Simulation summary

With r2SCAN on r2SCAN+rVV10 geometries, we obtain for an F atom (no bond to the surface; accepting an H bond from O) of reacted NF3 (split into FNO (with O from the slab, with no bond to the surface) and 2 × F (on Hf)) on hydroxylated monoclinic HfO2(-111), with 2.3 terminal OH, 2.3 bridging OH and 2.3 H2O per nm² (coverage 0.76 per nm²) (remark: other products may be lower; less sure, as electrons probably drifted into a level that the hole pulls down; a charge-transfer final state, so the main line may lie higher) a Bader charge of F (with the core hole, counting its charge) of 0.05 e and an adsorbate's gain of Bader electrons with the core hole (which overstates the charge transfer) of 0.42.
With RPBE, we obtain for a single adsorbed cobalt atom on (111)-oriented platinum strained 1.5% in biaxial tension (remark: the same calculation in r2SCAN+rVV10 missed its lab check on metal adatoms; the program warned about an electronic state) an adsorption energy from the free atom (negative if bound) of -3.528 eV.
Calculations on the band of the Ge-O stretch of OH bonded to Ge (2 modes per cell) at the reacting site after the step O-H* + HfCl4 → O-HfCl3* + HCl on Ge(100)-(2×1) with coadsorbed OH and H (one pair per dimer, all OH along one edge of the dimer row) (supercell cross-section 1.3 nm²) with r2SCAN+rVV10 (remark: the product may have lower forms) yield a mean length of the stretching bonds of 1.811 Å and a Cartesian force constant between the bond's two atoms (along the bond) of 20.1 eV/Å².
With rev-vdW-DF2, we obtain for the band of the antisymmetric C-H stretch of CH3 bonded to C (2 modes per cell) at the reacting site before the step O-Hf(NEtMe)(OH)2* + H2O → O-Hf(OH)3* + HNEtMe (earlier: Hf(NEtMe)4 binds at O-H and loses NEtMe as HNEtMe, then H2O replaces the grafted group's NEtMe with OH, releasing HNEtMe (twice)) on α-cristobalite SiO2(101) surface with 4.9 single silanol groups per nm² (supercell cross-section 1.6 nm²) (remark: such values missed their lab check in r2SCAN+rVV10) a harmonic wavenumber (intensity-weighted mean) of 3012 cm-1.
With optB88-vdW//rev-vdW-DF2, we obtain for decomposition of adsorbed Co(CH2CHCH2)(CO)3 to adsorbed Co(CO)3 and adsorbed CH2CHCH2 on Co/Si-terminated CoSi2(110) (remark: this method puts whole depositions too far uphill; an adsorbed state has a lower form, perhaps behind a barrier) a reaction energy (each species adsorbed separately) of -2.37 eV.
With rev-vdW-DF2//r2SCAN+rVV10, we obtain for the reaction Fe(CO)2* + 2 Cl* → Fe vacancy + FeCl2(CO)2(g) at a top Fe atom (originally bonded to 5 Cl) on FeCl2 (10-14) (1.50 nm^2 surface supercell) (remark: not checked against measurements; includes a rearrangement of the surface; its electronic state is in doubt; the vacancy's form may be peculiar to r2SCAN+rVV10) a desorption energy of the etch product of 1.16 eV.
Calculations on an O atom (bonded to 2 In and 2 Zn at 2.07 to 2.24 Å) in a-InZnO (In:Zn = 1:2) (pristine structure from quench run 3) with HSE06 on r2SCAN geometries (remark: such values missed their lab check; a learned potential made the glass) yield a quadrupole coupling C_Q of ¹⁷O of -1.96 MHz.
Calculations on a surface Ir atom (bonded to O and 9 Ir, and to N of the adsorbate; 1.1 Å below the adsorbate-free surface's top heavy atom; one of 2 alike) beside intact adsorbed NH on O-covered Ir(111) (0.25 ML, fcc sites, 2×2) (surface coverage 0.98 nm⁻²) with r2SCAN on r2SCAN+rVV10 geometries yield a Bader charge of Ir (ground state) of 0.41 e and a Bader charge of Ir (with the core hole, counting its charge) of 0.24 e.
Calculations on O adsorbed on Ru(10-10) (7 O adatoms per cell (10.1 nm⁻²), the most weakly bound one in its preferred site while the rest remain adsorbed) with rev-vdW-DF2 yield a height of O above the clean surface's top atoms of 1.08 Å, a distance from O to the nearest Ru of 1.99 Å, a distance from O to the nearest other O of the layer of 2.62 Å and a Bader charge of O of -0.74 e.
Calculations on N on O's site near the interface of amorphous Al2O3 on amorphous In3GaZn2O8 (0.1 Å into the amorphous In3GaZn2O8 from interface 1, at a site bonded to 1 Al + 1 Ga + 1 In, Fermi level at the VBM of amorphous In3GaZn2O8, against N2 molecules and O2 molecules) with HSE06 (remark: one site in one model; includes a wider rearrangement of the stack; its depth differs with its charge; not checked against measurements) yield a formation energy (charge +2) of 0.78 eV.
With HSE06, we obtain for O at an interstitial site in amorphous In-Ga-Zn oxide (In:Ga:Zn = 2:3:1 at. ratio) (site-averaged value) (remark: a learned potential made the glass; not checked against measurements; it may sooner change its charge at most sites; a lower hop is often missed) a lowest single-hop barrier (charge 0, the O-O bond passes to another pair of O) of 1.42 eV.
With rev-vdW-DF2, we obtain for the band of the symmetric Mo-C stretch of CH2 bonded to C and two Mo (mixed with the skeletal bend at CH2 bonded to C and three Mo; one mode per cell) at the reacting site after the step Et* → CH2=CH2* + H* (earlier: Et is adsorbed alone) on bare Mo(110) (1.1 nm² cell) (remark: such values missed their lab check in r2SCAN+rVV10; the product may have lower forms) a harmonic wavenumber of 478 cm-1.
With PBEsol on r2SCAN+rVV10 geometries, we obtain for Ba-substituted perovskite SrTiO3 (4 Ba on Sr sites per 8 formula units) (one quasi-random cell, (111) film at -2% biaxial strain, space group Cc, pseudocubic axes a ≤ b ≤ c) (remark: this method missed its lab check; for one orientation of the dopants) an optical permittivity along a of 6.32, an optical permittivity along b of 6.32 and an optical permittivity along c of 6.32.
With HSE06 ΔSCF on r2SCAN+rVV10 geometries, we obtain for a surface Zn atom (bonded to 4 O; 1.4 Å below the adsorbate-free surface's top heavy atom) beside the adsorbed product of the step O-ZnEt* + OH → O-Zn(OH)* + Et (earlier: ZnEt2 binds at O-H and loses Et as C2H6) on ZnO(0001) (wurtzite, hydroxylated, 5.6 bridging OH/nm²) (surface coverage 0.92 nm⁻²) (remark: its lab check passed, but had no case like this; the slab has an unscreened polarization field; the slab's own field lowers the top's lines by roughly 0.2 eV against the substrate's; the product may have lower forms) a core-level Zn 2p3/2 binding-energy shift (relative to the substrate's own line) of 0.78 eV.
Calculations on Al-site vanadium in alpha-Al2O3 [#167] (charge -1, spin 3/2, about C3 symmetry, nucleus: V with 6 O at 2.03 to 2.08 Å, part of the defect and with the most spin) with PBEsol on HSE06 geometries (remark: transition-metal guests' couplings missed their lab check; the orbital term is left out, and may be large) yield an isotropic ⁵¹V hyperfine coupling a of -116 MHz and an axial ⁵¹V hyperfine coupling b (A∥ = a + 2b) of 1.00 MHz.
With r2SCAN+rVV10, we obtain for a neutral Te atom on Ge's site in Cl-covered Ge(110) (periodic surface cell, 1.36 nm²) (remark: this method missed its lab check; includes the strain of a crowded layer) a segregation energy from the sixth atomic layer to the top atomic layer (negative if favourable) of -1.78 eV, a segregation energy from the sixth atomic layer to the third atomic layer (negative if favourable) of -0.57 eV, a segregation energy from the sixth atomic layer to the fourth atomic layer (negative if favourable) of -0.17 eV and a segregation energy from the sixth atomic layer to the top atomic layer, with that site's Cl gone to the gas as ½ Cl2 (negative if favourable) of -0.51 eV.